Simulation summary

Task: estimate the rev-vdW-DF2 result for Ge2SbAuO5 (P3m1, #156).
Answer: E_form -0.76 eV atom⁻¹